Relaxed structures from a DFT study of an N vacancy near the interface of Si3N4 on GaN(1-100)

They can include metastable forms and reference structures, such as a clean host or a free molecule. Learned potentials proposed many of the starting structures, and made any amorphous part.

A periodic cell (Ga80H18N149Si50, net moment 1 μB), relaxed in HSE06:
297
Lattice="12.7344 0 0 0 10.3688 0 -0.7444 -0.0573 24.4299" pbc="T T T"
Ga 7.782 2.6 0.45
Ga 10.944 2.441 0.532
Ga 4.688 2.47 0.476
N 4.545 4.497 0.543
N 1.512 9.597 0.633
Ga 1.469 2.506 0.655
N 1.285 4.537 0.686
N 7.669 4.624 0.687
N 10.857 9.689 0.693
N 10.806 4.461 0.763
Ga 1.347 7.674 0.807
N 4.685 9.702 0.799
Ga 10.855 7.72 0.916
Ga 4.523 7.768 0.92
Ga 7.711 7.729 0.953
N 7.763 9.666 0.963
N 9.335 1.954 1.539
Ga 12.576 10.326 1.498
N 3.103 1.946 1.611
N 12.543 1.911 1.555
N 6.251 1.998 1.584
Ga 2.928 5.133 1.586
Ga 9.356 0.015 1.724
Ga 9.264 5.147 1.737
Ga 12.445 5.149 1.676
Ga 6.097 5.154 1.692
Ga 3.033 10.358 1.676
Ga 6.196 0.054 1.751
N 2.919 7.072 1.771
N 6.088 7.09 1.816
N 12.46 7.111 1.796
N 9.284 7.087 1.86
Ga 12.522 2.543 3.427
Ga 9.338 2.561 3.439
N 2.964 4.517 3.45
N 12.535 9.719 3.41
Ga 3.02 2.568 3.456
Ga 6.181 2.577 3.456
N 6.123 4.521 3.507
N 9.297 4.503 3.544
N 12.49 4.498 3.502
N 2.985 9.702 3.495
N 9.354 9.721 3.542
Ga 2.933 7.736 3.571
Ga 6.121 7.763 3.608
Ga 9.314 7.758 3.633
Ga 12.495 7.759 3.579
N 6.157 9.726 3.559
N 1.396 1.935 4.371
N 4.593 1.94 4.416
N 7.76 1.94 4.41
N 10.936 1.931 4.386
Ga 1.364 5.144 4.405
Ga 10.909 5.147 4.449
Ga 4.531 5.163 4.432
Ga 1.375 10.349 4.383
Ga 10.967 10.348 4.408
Ga 4.558 10.357 4.447
Ga 7.757 -0.009 4.453
Ga 7.713 5.162 4.461
N 1.349 7.101 4.481
N 4.525 7.115 4.495
N 7.71 7.114 4.514
N 10.912 7.105 4.508
Ga 1.385 2.562 6.235
N 1.375 9.706 6.231
Ga 4.574 2.577 6.264
Ga 7.75 2.571 6.266
Ga 10.935 2.557 6.251
N 1.378 4.516 6.256
N 4.551 4.528 6.274
N 7.721 4.52 6.29
N 10.911 4.509 6.288
Ga 1.361 7.745 6.3
Ga 10.912 7.742 6.325
Ga 4.542 7.758 6.318
Ga 7.721 7.755 6.332
N 4.549 9.714 6.273
N 7.75 9.71 6.272
N 10.953 9.702 6.252
Ga 2.951 -0.018 7.176
Ga 6.153 -0.009 7.165
N -0.2 1.922 7.186
N 2.973 1.939 7.185
N 6.159 1.947 7.21
N 9.347 1.927 7.191
Ga -0.217 5.138 7.193
Ga 9.314 5.146 7.22
Ga 2.963 5.159 7.204
Ga 6.138 5.165 7.223
N 2.949 7.114 7.221
N 6.129 7.12 7.244
N 9.31 7.101 7.235
N 12.507 7.095 7.217
Ga -0.196 10.336 7.185
Ga 9.354 10.34 7.162
Ga -0.192 2.537 9.047
Ga 2.982 2.587 9.033
Ga 9.347 2.555 9.046
N -0.211 4.49 9.032
Ga -0.243 7.727 9.041
Ga 2.952 7.759 9.045
N -0.183 9.685 9.023
N 2.961 9.716 9.01
N 6.155 9.729 8.977
N 9.345 9.684 8.976
Ga 6.165 2.596 9.066
N 2.984 4.536 9.052
N 6.146 4.54 9.063
N 9.295 4.505 9.062
Ga 9.288 7.728 9.07
Ga 6.134 7.772 9.075
Ga 4.569 0.035 9.87
Ga 7.76 -0.015 9.872
Ga 10.911 5.097 9.949
N 1.351 7.097 9.948
N 10.891 7.051 9.941
Ga 10.934 10.291 9.907
N 1.419 1.912 9.992
N 7.764 1.949 9.997
N 10.948 1.879 9.97
N 4.555 1.996 10.007
Ga 1.377 5.136 9.961
Ga 4.576 5.179 10.015
Ga 7.711 5.158 10.043
N 4.534 7.132 9.984
N 7.697 7.11 10.037
Ga 1.398 10.325 9.99
N 7.762 9.688 11.64
N 4.617 9.783 11.643
N 10.947 9.589 11.689
Ga 1.461 2.527 11.835
Ga 10.975 2.461 11.827
N 10.901 4.403 11.755
N 1.407 4.472 11.785
Ga 10.834 7.646 11.765
Ga 1.298 7.737 11.754
Ga 4.487 7.827 11.786
Ga 7.8 2.598 11.859
Ga 4.569 2.675 11.87
N 4.611 4.623 11.884
N 7.66 4.552 11.909
Ga 7.655 7.765 11.896
N 1.435 9.695 11.854
Ga 6.229 0.048 12.545
N 6.176 1.97 12.646
N -0.299 6.965 12.639
Ga 9.361 10.148 12.624
Ga -0.234 4.964 12.708
N 2.855 7.106 12.709
Ga -0.228 10.249 12.744
N 9.384 1.74 12.794
N -0.094 1.854 12.751
Ga 9.333 4.961 12.793
Ga 2.945 5.17 12.764
N 9.271 6.944 12.771
Ga 3.14 10.337 12.764
N 6.003 7.375 12.937
N 3.038 1.933 12.979
Ga 6.121 5.306 13.045
H 6.167 2.147 13.651
N 3.847 9.169 14.139
H 11.974 9.877 14.137
Si 2.673 7.987 14.234
N 8.966 9.2 14.211
Si -0.294 7.422 14.307
N 9.302 3.887 14.379
N -0.306 4.046 14.351
N 3.172 4.353 14.417
Si 9.28 7.544 14.448
Si 5.458 8.557 14.354
N 6.377 9.972 14.372
Si 9.585 2.197 14.513
Si -0.1 2.385 14.456
Si 2.917 2.669 14.647
N 1.06 8.451 14.626
N 6.017 5.009 14.999
N 10.884 7.508 14.968
N 11.173 1.781 15.122
Si 7.882 10.045 15.189
N 1.409 2.141 15.39
N 0.29 6.29 15.432
H 11.177 0.861 15.543
Si 4.475 4.434 15.531
N 8.422 6.325 15.501
N 8.592 1.231 15.633
N 2.881 7.16 15.699
N 4.275 2.667 15.81
Si -0.363 4.826 15.849
N 5.577 7.585 15.758
Si 9.181 4.686 15.865
Si 6.759 6.315 16.04
H 10.942 7.282 15.952
Si 1.277 7.448 16.106
H 7.335 3.517 16.487
N 10.778 4.861 16.521
N 7.693 9.054 16.552
Si 4.2 7.123 16.699
H 6.719 8.803 16.683
N 2.226 0.091 16.902
N 8.266 3.556 16.897
N 4.257 5.382 16.994
Si 1.62 1.733 17.125
H 1.58 4.841 17.112
N 0.639 4.481 17.224
Si 8.665 1.877 17.304
Si 4.425 2.249 17.471
N 0.809 8.005 17.595
H 9.907 9.783 17.599
N 6.596 6.274 17.907
Si 1.05 9.704 17.877
N 4.792 0.611 18.018
Si 8.528 9.474 17.958
N 12.054 9.922 17.967
N 2.846 2.497 18.133
Si 10.873 5.335 18.136
N 3.851 8.106 18.089
Si 3.444 9.85 18.097
N 7.74 0.676 18.314
N 0.237 1.965 18.252
N 10.109 2.089 18.299
N 5.593 3.312 18.265
Si 5.358 5.109 18.263
N 10.931 7.026 18.344
Si 12.105 8.203 18.514
Si 11.512 1.019 18.729
Si 0.355 3.656 18.695
H 2.3 6.232 18.945
Si 6.207 0.307 19.035
N 9.346 5.126 18.985
N 8.465 8.072 18.959
N 11.58 4.197 19.234
N 2.12 9.837 19.245
Si 6.856 7.533 19.279
Si 9.97 3.506 19.417
Si 9.541 6.837 19.396
Si 3.418 7.04 19.436
N 6.045 9.036 19.416
N 4.744 5.885 19.715
Si 2.752 2.84 19.849
Si 5.765 2.814 19.938
N 1.551 4.094 19.887
H 7.507 4.356 19.893
N -0.096 8.386 20.115
H 5.387 8.969 20.188
N 11.101 0.431 20.396
N 5.976 1.213 20.511
N 4.27 3.325 20.533
Si 1.535 8.921 20.537
N 6.964 3.848 20.593
N 9.463 2.823 20.941
N 2.839 7.854 20.882
N 2.125 1.762 20.996
H -0.634 3.329 20.957
N 9.967 6.886 21.015
N 6.862 7.256 21.005
Si 4.703 4.868 21.121
H 10.666 6.171 21.228
Si 11.963 9.509 21.238
H 7.041 6.306 21.293
H 2.787 1.092 21.357
Si 1.667 4.84 21.424
N -0.616 2.499 21.536
Si 10.631 1.691 21.562
Si 8.028 3.24 21.874
N 3.246 5.338 21.882
N 0.837 9.731 21.875
Si 0.961 2.235 22.163
N 0.942 6.215 22.169
Si 5.886 1.045 22.312
Si 2.447 7.089 22.409
Si 9.783 7.832 22.388
Si 6.903 8.306 22.443
H 11.487 3.787 22.479
N 10.996 9.055 22.546
N 1.246 3.818 22.69
N 5.513 4.894 22.676
N 8.514 9.039 22.653
N 5.684 9.639 22.661
N 7.136 2.118 22.906
N 8.413 4.621 22.85
N 11.393 4.725 22.879
N 10.144 1.32 23.199
N 4.468 1.374 23.322
Si 0.27 5.09 23.394
Si 9.846 10.021 23.392
Si 1.44 10.051 23.426
Si 4.038 5.33 23.469
Si 6.958 5.351 23.511
Si 4.023 10.074 23.488
N 0.997 1.336 23.581
Si 9.92 5.14 23.585
N 6.856 7.051 23.635
N 9.9 6.807 23.72
N 3.615 6.954 23.677
H 0.056 6.69 24.041
H 6.955 9.864 24.409

A periodic cell (Ga80H18N149Si50, charge -1), relaxed in HSE06:
297
Lattice="12.7344 0 0 0 10.3688 0 -0.7444 -0.0573 24.4299" pbc="T T T"
Ga 4.694 2.49 0.444
Ga 7.785 2.613 0.439
Ga 10.951 2.442 0.526
N 4.556 4.52 0.521
Ga 1.487 2.475 0.618
N 1.284 4.515 0.7
N 7.679 4.636 0.685
N 1.482 9.601 0.673
N 10.856 9.689 0.693
N 10.808 4.464 0.769
Ga 1.349 7.679 0.769
N 4.677 9.706 0.772
Ga 10.862 7.719 0.918
Ga 4.522 7.762 0.879
Ga 7.709 7.739 0.953
N 7.758 9.675 0.963
N 9.338 1.96 1.536
Ga 12.578 10.329 1.5
Ga 3.026 -0.003 1.648
N 12.545 1.913 1.55
N 3.119 1.954 1.606
N 6.253 2.008 1.575
Ga 2.936 5.133 1.562
Ga 9.354 0.02 1.715
Ga 6.18 0.063 1.73
Ga 6.088 5.158 1.665
Ga 9.265 5.154 1.734
Ga 12.453 5.153 1.677
N 2.917 7.071 1.758
N 6.083 7.096 1.805
N 12.457 7.11 1.806
N 9.283 7.094 1.861
Ga 12.526 2.547 3.414
Ga 3.023 2.575 3.44
Ga 6.18 2.585 3.441
Ga 9.339 2.567 3.431
N 2.966 4.524 3.444
N 12.529 9.725 3.422
N 6.123 4.53 3.497
N 9.297 4.509 3.546
N 12.49 4.502 3.508
Ga 2.93 7.742 3.548
N 2.986 9.71 3.486
N 6.154 9.733 3.549
N 9.352 9.728 3.541
Ga 6.115 7.77 3.592
Ga 9.313 7.765 3.63
Ga 12.495 7.765 3.576
Ga 4.554 -0.006 4.434
Ga 7.752 -0.003 4.441
N 1.399 1.94 4.367
N 4.595 1.947 4.413
N 7.759 1.947 4.406
N 10.937 1.938 4.385
Ga 1.368 5.15 4.395
Ga 4.53 5.169 4.419
Ga 10.91 5.153 4.446
Ga 1.378 10.354 4.373
Ga 10.965 10.355 4.405
Ga 7.708 5.169 4.45
N 1.352 7.107 4.481
N 4.522 7.122 4.49
N 7.704 7.122 4.51
N 10.909 7.11 4.513
Ga 1.386 2.568 6.226
Ga 10.935 2.563 6.244
N 1.376 9.712 6.23
Ga 4.574 2.583 6.255
Ga 7.749 2.578 6.258
N 1.38 4.522 6.255
N 4.552 4.535 6.27
N 7.72 4.528 6.287
N 10.911 4.515 6.29
Ga 10.911 7.748 6.324
Ga 1.363 7.751 6.294
Ga 4.54 7.764 6.308
Ga 7.718 7.761 6.325
N 4.549 9.721 6.269
N 7.748 9.718 6.268
N 10.95 9.709 6.255
Ga 2.952 -0.012 7.171
Ga 6.151 -0.003 7.16
N -0.199 1.928 7.184
N 2.974 1.945 7.184
N 9.345 1.934 7.189
N 6.159 1.953 7.209
Ga -0.216 5.144 7.188
Ga 2.964 5.165 7.199
Ga 6.136 5.171 7.218
Ga 9.312 5.152 7.216
N 2.95 7.12 7.223
N 6.127 7.127 7.243
N 9.306 7.107 7.236
N 12.508 7.101 7.218
Ga -0.196 10.341 7.18
Ga 9.351 10.346 7.159
Ga -0.191 2.542 9.042
Ga 2.983 2.592 9.029
Ga 9.346 2.56 9.042
N -0.21 4.495 9.031
Ga -0.242 7.732 9.04
Ga 2.954 7.763 9.045
N -0.182 9.69 9.023
N 2.963 9.721 9.01
N 6.154 9.735 8.975
N 9.343 9.69 8.977
Ga 6.164 2.601 9.062
N 2.985 4.542 9.052
N 6.145 4.546 9.062
N 9.293 4.51 9.061
Ga 9.286 7.733 9.069
Ga 6.133 7.777 9.073
Ga 4.569 0.039 9.871
Ga 7.757 -0.011 9.873
Ga 10.911 5.101 9.947
N 10.89 7.056 9.94
Ga 10.934 10.295 9.904
N 1.419 1.916 9.99
N 10.948 1.883 9.967
N 4.556 2 10.008
N 7.763 1.954 9.996
Ga 1.378 5.14 9.96
Ga 4.576 5.184 10.017
Ga 7.71 5.162 10.044
N 1.352 7.102 9.951
N 4.535 7.138 9.99
N 7.695 7.115 10.04
Ga 1.398 10.329 9.988
N 7.76 9.69 11.642
N 4.618 9.786 11.645
N 10.947 9.591 11.687
Ga 1.462 2.53 11.834
Ga 10.976 2.463 11.825
N 10.902 4.406 11.753
N 1.408 4.476 11.785
Ga 10.834 7.647 11.766
Ga 1.3 7.739 11.76
Ga 4.488 7.83 11.795
Ga 7.799 2.601 11.86
Ga 4.569 2.678 11.872
N 4.61 4.625 11.887
N 7.657 4.554 11.911
Ga 7.653 7.767 11.902
N 1.436 9.698 11.854
Ga 6.227 0.047 12.554
N 6.176 1.97 12.65
N -0.3 6.965 12.639
Ga 9.361 10.149 12.624
N -0.094 1.856 12.747
Ga -0.234 4.964 12.711
N 2.856 7.108 12.718
Ga -0.227 10.251 12.743
Ga 3.139 -0.029 12.767
N 9.385 1.742 12.789
Ga 9.333 4.961 12.793
Ga 2.944 5.173 12.77
N 9.271 6.944 12.772
N 6.003 7.377 12.948
N 3.038 1.937 12.977
Ga 6.118 5.309 13.056
H 6.167 2.152 13.653
N 3.847 9.173 14.14
H 11.979 9.876 14.136
Si 2.676 7.989 14.248
N 8.968 9.197 14.207
Si -0.293 7.416 14.309
N 9.303 3.886 14.376
N -0.304 4.044 14.351
N 3.166 4.358 14.423
Si 5.454 8.558 14.377
N 6.379 9.97 14.381
Si 9.587 2.196 14.511
Si -0.097 2.384 14.457
Si 9.278 7.54 14.453
N 1.059 8.446 14.626
Si 2.914 2.672 14.651
N 6.007 5.018 15.007
N 10.884 7.503 14.969
N 11.174 1.778 15.114
Si 7.889 10.042 15.193
N 1.408 2.137 15.388
N 0.298 6.282 15.427
Si 4.468 4.437 15.544
N 8.415 6.322 15.501
H 11.178 0.867 15.554
N 8.599 1.229 15.627
N 2.886 7.178 15.72
N 4.273 2.665 15.803
N 5.563 7.591 15.786
Si 9.182 4.684 15.865
Si -0.357 4.819 15.857
H 10.942 7.279 15.955
Si 6.749 6.318 16.055
Si 1.276 7.444 16.11
H 7.324 3.534 16.534
N 10.78 4.86 16.515
N 7.709 9.039 16.549
Si 4.188 7.122 16.75
H 6.733 8.797 16.687
N 2.232 0.087 16.892
N 8.276 3.554 16.895
N 4.243 5.376 17.01
Si 1.623 1.731 17.133
H 1.583 4.837 17.12
N 0.642 4.478 17.234
Si 8.674 1.877 17.302
Si 4.428 2.246 17.468
N 0.798 8.003 17.589
H 9.918 9.766 17.598
N 6.587 6.268 17.914
Si 1.047 9.704 17.862
N 4.793 0.606 18.02
Si 8.539 9.463 17.96
N 12.053 9.926 17.953
N 2.849 2.499 18.126
Si 10.875 5.337 18.132
Si 3.442 9.838 18.108
N 5.632 3.308 18.215
N 3.83 8.083 18.151
N 7.75 0.67 18.289
N 0.24 1.966 18.257
N 10.116 2.096 18.291
Si 5.345 5.106 18.283
N 10.919 7.03 18.323
Si 12.094 8.206 18.506
Si 11.51 1.02 18.728
Si 0.371 3.659 18.722
Si 6.222 0.296 19.021
N 9.349 5.126 18.982
H 2.288 6.229 19.033
N 8.466 8.068 18.969
N 11.587 4.207 19.231
N 2.109 9.844 19.231
Si 6.858 7.523 19.286
Si 9.983 3.511 19.42
Si 9.545 6.832 19.403
N 6.05 9.028 19.383
Si 3.394 7.029 19.561
N 4.749 5.862 19.757
Si 2.77 2.837 19.855
Si 5.835 2.786 19.883
N 1.565 4.091 19.908
H 7.523 4.408 19.914
N -0.118 8.379 20.105
H 5.422 8.975 20.18
N 11.043 0.406 20.37
N 6.059 1.198 20.496
N 4.335 3.248 20.451
Si 1.51 8.945 20.521
N 6.987 3.845 20.575
N 9.476 2.83 20.941
N 2.175 1.767 21.012
H -0.605 3.338 21.034
N 10.009 6.888 21.01
N 6.884 7.261 21.01
N 2.759 7.863 20.981
Si 4.719 4.761 21.128
H 10.716 6.181 21.216
Si 11.943 9.518 21.212
H 6.625 6.344 21.329
H 2.842 1.103 21.376
Si 10.629 1.68 21.545
N -0.595 2.433 21.479
Si 1.698 4.827 21.483
N 0.799 9.847 21.79
Si 8.043 3.252 21.871
N 3.285 5.073 21.9
Si 0.97 2.165 22.166
Si 5.923 1.051 22.304
N 0.989 6.187 22.261
Si 9.807 7.825 22.387
Si 6.932 8.32 22.441
H 11.455 3.753 22.497
N 8.543 9.035 22.636
N 11.022 9.048 22.554
N 1.169 3.768 22.692
N 5.546 4.926 22.667
Si 2.174 7.434 22.668
N 5.736 9.659 22.658
N 7.162 2.13 22.902
N 8.423 4.626 22.851
N 11.377 4.695 22.874
N 10.15 1.315 23.191
N 4.506 1.386 23.312
Si 0.257 5.054 23.411
Si 4.01 5.358 23.405
Si 1.429 9.895 23.39
Si 9.864 10.017 23.389
Si 4.035 10.082 23.441
Si 6.973 5.369 23.504
N 1.049 1.257 23.584
Si 9.92 5.137 23.587
N 3.556 6.962 23.632
N 6.869 7.069 23.637
N 9.912 6.803 23.722
H -0.048 6.633 24.087
H 6.942 9.866 24.406
